| Crystal | Case | Theory | Remark | Ionization potential [eV] |
|---|---|---|---|---|
| Ga₃TeS₂ | sheet, in-plane uniaxial ε = +1.5%, ⊥ shortest lattice translation | HSE06@PBE | - | 6.05 |
| NiIBr | sheet, in-plane strain: +4%, biaxial | PBE | doubtful | 5.37 |
| InBiPBr | sheet, in-plane strain: +4%, biaxial | PBE | doubtful | 5.43 |
| PbHgSe2 | sheet | PBEsol | doubtful | 5.74 |
| GeSb₂SeTe₃ | sheet | RPBE | doubtful: the k-points may have missed a band edge, or a crossing of bands | 4.24 |
| WS2 | sheet | PBEsol | - | 5.73 |
| bismuth vanadium bromide (BiVBr₆) | sheet, uniaxial ε = +1% along the shortest lattice translation | PBE | - | 5.81 |
| GeC | sheet, uniaxial ε = -0.8% along the shortest lattice translation | MS2 | - | 4.92 |
| lead selenide (PbSe) | sheet, in-plane uniaxial ε = -1%, ⊥ shortest lattice translation | LDA | - | 4.54 |
| ordered Mo₀.₅W₀.₅Te₂ | sheet, in-plane strain: -0.75%, biaxial | LDA | - | 5.03 |
| Ge2SeTe | sheet, +1% biaxial strain in its plane | r2SCAN | - | 4.46 |
| BiSbS3 | sheet, -0.8% biaxial strain in its plane | LDA | doubtful | 6.20 |
| ordered Hf₀.₄Zr₀.₆S₂ | sheet, in-plane strain: +2.4%, biaxial | r2SCAN | - | 6.93 |
| ordered Zr₀.₇₅Ti₀.₂₅S₂ | sheet, at the lattice parameters of HfZr₃S₈ | r2SCAN | - | 6.75 |
| InS | sheet, -1% biaxial strain in its plane | PBE | - | 5.76 |
| ZrSSe | sheet | PBE | - | 5.82 |
| ordered WS₁.₅Se₀.₅ | sheet, in-plane uniaxial ε = -1%, ⊥ shortest lattice translation | HSE06 | doubtful | 5.69 |
| HfPtS₂Te₂ | sheet, in-plane uniaxial ε = +3%, ⊥ shortest lattice translation | PBEsol | doubtful | 3.92 |
| SnZnTe2 | sheet, +3% biaxial strain in its plane | LAK | doubtful | 5.90 |
| thallium iodide (TlI) | sheet | SCAN | - | 5.51 |
| cadmium chloride (CdCl₂) | sheet | revTPSS | - | 8.09 |
| Bi5SbS9 | sheet, +3% biaxial strain in its plane | PBE | - | 6.27 |
| tin zirconium titanium sulfide (SnZrTiS₆) | sheet | LDA | - | 6.60 |
| Bi₂Te₂Se | sheet, in-plane strain: -0.8%, biaxial | LDA | doubtful: the k-points may have missed a band edge, or a crossing of bands | 5.45 |
| HfSSe | sheet | PBEsol | - | 5.67 |
| ordered Sn₀.₅Ge₀.₅S₂ | sheet | r2SCAN | - | 6.86 |
| MnF2 | sheet | PBE | - | 5.80 |
| MoSSe | sheet, in-plane strain: +3%, biaxial | WC | - | 5.57 |
| GeSb₂Te₄ | sheet | PBE | - | 4.93 |
| HfZrS4 | sheet, +1% biaxial strain in its plane | LDA | - | 6.59 |
| MgP₂SnS₆ | sheet | LDA | - | 6.00 |
| gold chloride (AuCl) | sheet | RPBE | - | 5.78 |